Relaxed structures from a DFT study of Ti on Al's site next to interstitial H in AlN (P63mc)

They can include metastable forms, forms that only their symmetry keeps from distorting, and reference structures, such as a clean host or a free molecule. Many lattices were held, and may come from another functional. Learned potentials proposed many of the starting structures, and made any amorphous part.

A supercell with the defect (35 Al, 1 H, 36 N and 1 Ti atoms, charge -1, net moment 1 μB), relaxed in r2SCAN:
73
Lattice="-7.7678 -2.6908 -4.9789 7.7678 2.6908 -4.9789 4.6607 -8.0725 4.9789" pbc="T T T"
N -1.562 -0.893 -8.058
N 1.526 -0.885 -8.084
Al -0.013 -1.791 -7.47
N 2.912 -1.807 -5.66
N 4.665 -4.577 -5.631
N 1.588 -4.483 -5.554
N -0.048 -1.783 -5.575
N 4.652 0.986 -5.603
N -1.537 -4.479 -5.539
N -3.126 -1.779 -5.544
Al 1.564 -6.272 -4.974
Al 4.663 -6.302 -4.987
Al -3.103 -3.58 -4.981
Al 0.034 -3.579 -4.99
Al 3.202 -3.546 -4.96
Ti 4.653 -1.058 -5.038
Al -1.579 -0.888 -4.975
Al 1.489 -0.879 -4.981
Al 6.199 1.792 -4.982
H 4.66 -2.677 -4.434
N -4.654 -6.292 -3.098
N -1.555 -6.289 -3.097
N 1.543 -6.285 -3.07
N 4.656 -6.28 -3.08
N 7.758 -6.283 -3.081
N -3.109 -3.596 -3.055
N 0.023 -3.576 -3.104
N -1.549 -0.898 -3.083
N 1.556 -0.902 -3.078
N 7.781 -0.899 -3.065
N 3.09 -3.611 -3.036
N 6.244 -3.607 -3.034
N 4.668 -0.881 -2.956
Al -3.103 -7.198 -2.511
Al -0.015 -7.174 -2.466
Al 3.099 -7.174 -2.491
Al 6.209 -7.175 -2.49
Al -4.7 -4.495 -2.533
Al -1.517 -4.491 -2.529
Al 1.549 -4.493 -2.481
Al 4.667 -4.484 -2.482
Al 7.781 -4.495 -2.476
Al -3.111 -1.785 -2.484
Al 0 -1.798 -2.49
Al 3.116 -1.809 -2.47
Al 6.218 -1.804 -2.461
Al 9.34 -1.797 -2.467
Al 4.654 0.905 -2.476
N -1.363 -4.495 -0.674
N -1.55 -9.877 -0.599
N -0.027 -7.168 -0.571
N 3.092 -7.171 -0.593
N 6.202 -7.16 -0.591
N 1.588 -4.489 -0.583
N 4.674 -4.486 -0.587
N 7.776 -4.474 -0.581
N 10.879 -4.49 -0.588
N 0.005 -1.785 -0.592
N 3.106 -1.796 -0.563
Al -0.02 -8.953 0.005
Al 1.53 -6.278 0.006
Al 4.65 -6.277 -0.009
Al 7.774 -6.268 0.004
Al -1.643 -6.232 0.021
Al 0.062 -3.574 0.007
Al 3.125 -3.596 -0.006
Al 6.227 -3.589 -0.006
Al 1.55 -0.891 -0.01
N 1.562 -6.283 1.907
N 4.66 -6.3 1.877
N 7.761 -6.274 1.907
Al 3.11 -7.181 2.495
Al 6.215 -7.18 2.484

A supercell with the defect (35 Al, 1 H, 36 N and 1 Ti atoms, charge -1, net moment 1 μB), relaxed in HSE06:
73
Lattice="-7.7678 -2.6908 -4.9789 7.7678 2.6908 -4.9789 4.6607 -8.0725 4.9789" pbc="T T T"
N -1.563 -0.891 -8.059
N 1.526 -0.885 -8.085
Al -0.014 -1.79 -7.472
N 2.916 -1.808 -5.66
N 4.665 -4.572 -5.629
N 1.586 -4.484 -5.555
N -0.049 -1.784 -5.576
N 4.653 0.98 -5.603
N -1.538 -4.48 -5.539
N -3.126 -1.778 -5.543
Al 1.564 -6.272 -4.974
Al 4.663 -6.3 -4.988
Al -3.103 -3.58 -4.982
Al 0.033 -3.58 -4.992
Al 3.198 -3.546 -4.959
Ti 4.653 -1.057 -5.03
Al -1.578 -0.888 -4.974
Al 1.49 -0.882 -4.984
Al 6.199 1.792 -4.983
H 4.66 -2.673 -4.411
N -4.654 -6.292 -3.099
N -1.555 -6.289 -3.098
N 1.542 -6.285 -3.07
N 4.656 -6.28 -3.081
N 7.758 -6.284 -3.081
N -3.109 -3.597 -3.057
N 0.022 -3.575 -3.105
N -1.549 -0.897 -3.083
N 1.556 -0.902 -3.079
N 7.78 -0.898 -3.067
N 3.088 -3.611 -3.035
N 6.246 -3.607 -3.033
N 4.667 -0.877 -2.954
Al -3.103 -7.197 -2.511
Al -0.015 -7.174 -2.467
Al 3.099 -7.173 -2.491
Al 6.209 -7.175 -2.491
Al -4.701 -4.495 -2.533
Al -1.516 -4.491 -2.53
Al 1.548 -4.493 -2.481
Al 4.667 -4.483 -2.485
Al 7.783 -4.496 -2.476
Al -3.111 -1.786 -2.485
Al 0 -1.797 -2.491
Al 3.116 -1.808 -2.47
Al 6.217 -1.804 -2.462
Al 9.339 -1.797 -2.468
Al 4.654 0.908 -2.473
N -1.367 -4.497 -0.674
N -1.55 -9.876 -0.6
N -0.026 -7.169 -0.571
N 3.093 -7.171 -0.593
N 6.202 -7.161 -0.592
N 1.588 -4.49 -0.583
N 4.674 -4.487 -0.588
N 7.777 -4.476 -0.581
N 10.879 -4.49 -0.588
N 0.004 -1.786 -0.592
N 3.105 -1.797 -0.564
Al -0.02 -8.954 0.005
Al 1.531 -6.278 0.005
Al 4.65 -6.277 -0.01
Al 7.774 -6.269 0.002
Al -1.639 -6.232 0.022
Al 0.06 -3.577 0.005
Al 3.125 -3.596 -0.007
Al 6.227 -3.59 -0.007
Al 1.549 -0.891 -0.011
N 1.562 -6.283 1.907
N 4.66 -6.299 1.877
N 7.761 -6.273 1.907
Al 3.111 -7.181 2.495
Al 6.215 -7.18 2.483

A supercell with the defect (35 Al, 1 H, 36 N and 1 Ti atoms, charge -1, net moment 1 μB), relaxed in PBEsol:
73
Lattice="-7.7678 -2.6908 -4.9789 7.7678 2.6908 -4.9789 4.6607 -8.0725 4.9789" pbc="T T T"
N -1.561 -0.893 -8.057
N 1.528 -0.886 -8.083
Al -0.012 -1.791 -7.469
N 2.917 -1.8 -5.653
N 4.665 -4.575 -5.627
N 1.591 -4.482 -5.553
N -0.047 -1.782 -5.574
N 4.653 0.971 -5.595
N -1.538 -4.477 -5.545
N -3.127 -1.781 -5.549
Al 1.565 -6.273 -4.973
Al 4.662 -6.304 -4.985
Al -3.102 -3.58 -4.983
Al 0.034 -3.579 -4.993
Al 3.2 -3.546 -4.962
Ti 4.652 -1.06 -5.045
Al -1.58 -0.889 -4.975
Al 1.487 -0.873 -4.977
Al 6.199 1.789 -4.981
H 4.66 -2.668 -4.401
N -4.654 -6.292 -3.098
N -1.555 -6.288 -3.097
N 1.542 -6.287 -3.07
N 4.656 -6.282 -3.079
N 7.759 -6.286 -3.081
N -3.109 -3.596 -3.058
N 0.02 -3.577 -3.104
N -1.549 -0.9 -3.082
N 1.556 -0.902 -3.075
N 7.782 -0.899 -3.063
N 3.087 -3.615 -3.039
N 6.246 -3.61 -3.037
N 4.668 -0.88 -2.982
Al -3.104 -7.195 -2.51
Al -0.015 -7.173 -2.467
Al 3.099 -7.174 -2.49
Al 6.21 -7.176 -2.489
Al -4.696 -4.495 -2.531
Al -1.522 -4.491 -2.528
Al 1.546 -4.494 -2.481
Al 4.667 -4.484 -2.486
Al 7.784 -4.498 -2.475
Al -3.111 -1.789 -2.481
Al -0.001 -1.799 -2.49
Al 3.118 -1.811 -2.48
Al 6.216 -1.806 -2.471
Al 9.34 -1.798 -2.467
Al 4.654 0.906 -2.484
N -1.371 -4.487 -0.667
N -1.55 -9.875 -0.598
N -0.03 -7.166 -0.57
N 3.09 -7.17 -0.591
N 6.202 -7.157 -0.59
N 1.587 -4.489 -0.582
N 4.674 -4.485 -0.589
N 7.778 -4.476 -0.58
N 10.879 -4.492 -0.587
N 0.006 -1.783 -0.59
N 3.108 -1.795 -0.569
Al -0.019 -8.953 0.003
Al 1.529 -6.277 0.006
Al 4.648 -6.275 -0.01
Al 7.774 -6.27 0.005
Al -1.642 -6.232 0.019
Al 0.063 -3.569 0.011
Al 3.126 -3.594 -0.009
Al 6.227 -3.588 -0.009
Al 1.553 -0.89 -0.012
N 1.562 -6.282 1.908
N 4.659 -6.299 1.878
N 7.76 -6.273 1.908
Al 3.111 -7.182 2.495
Al 6.214 -7.179 2.485

A supercell with the defect (35 Al, 1 H, 36 N and 1 Ti atoms, charge -1, net moment 1 μB), relaxed in RPBE:
73
Lattice="-7.7678 -2.6908 -4.9789 7.7678 2.6908 -4.9789 4.6607 -8.0725 4.9789" pbc="T T T"
N -1.561 -0.892 -8.058
N 1.527 -0.885 -8.084
Al -0.012 -1.79 -7.47
N 2.909 -1.804 -5.658
N 4.665 -4.577 -5.629
N 1.591 -4.483 -5.552
N -0.05 -1.782 -5.575
N 4.652 0.978 -5.599
N -1.537 -4.477 -5.541
N -3.128 -1.779 -5.546
Al 1.565 -6.273 -4.973
Al 4.663 -6.304 -4.985
Al -3.102 -3.579 -4.984
Al 0.035 -3.579 -4.993
Al 3.201 -3.546 -4.961
Ti 4.651 -1.058 -5.043
Al -1.58 -0.888 -4.975
Al 1.485 -0.875 -4.978
Al 6.199 1.791 -4.982
H 4.659 -2.673 -4.407
N -4.653 -6.293 -3.099
N -1.555 -6.289 -3.097
N 1.541 -6.287 -3.069
N 4.656 -6.281 -3.079
N 7.758 -6.285 -3.081
N -3.109 -3.596 -3.057
N 0.021 -3.576 -3.105
N -1.549 -0.899 -3.082
N 1.557 -0.902 -3.076
N 7.782 -0.899 -3.063
N 3.086 -3.615 -3.037
N 6.247 -3.61 -3.035
N 4.669 -0.878 -2.967
Al -3.104 -7.196 -2.512
Al -0.016 -7.173 -2.466
Al 3.099 -7.174 -2.491
Al 6.209 -7.176 -2.49
Al -4.698 -4.496 -2.535
Al -1.52 -4.492 -2.53
Al 1.545 -4.495 -2.481
Al 4.667 -4.483 -2.486
Al 7.785 -4.498 -2.475
Al -3.111 -1.787 -2.484
Al 0 -1.799 -2.49
Al 3.118 -1.811 -2.477
Al 6.218 -1.806 -2.468
Al 9.341 -1.798 -2.467
Al 4.654 0.908 -2.48
N -1.363 -4.492 -0.671
N -1.55 -9.876 -0.599
N -0.03 -7.166 -0.569
N 3.09 -7.17 -0.592
N 6.202 -7.158 -0.59
N 1.589 -4.49 -0.582
N 4.675 -4.485 -0.589
N 7.778 -4.475 -0.58
N 10.879 -4.491 -0.587
N 0.005 -1.784 -0.591
N 3.107 -1.795 -0.567
Al -0.02 -8.953 0.004
Al 1.529 -6.278 0.006
Al 4.648 -6.276 -0.011
Al 7.773 -6.268 0.005
Al -1.643 -6.232 0.02
Al 0.065 -3.57 0.011
Al 3.127 -3.595 -0.009
Al 6.228 -3.588 -0.009
Al 1.552 -0.891 -0.012
N 1.562 -6.283 1.908
N 4.659 -6.3 1.877
N 7.76 -6.273 1.908
Al 3.111 -7.182 2.495
Al 6.214 -7.179 2.484
